{"formula": "tetragonal CuInSiS4", "sg": "I-4", "xc": "an optimally tuned hybrid with spin-orbit coupling", "theoretical band gap [eV]": 3.08}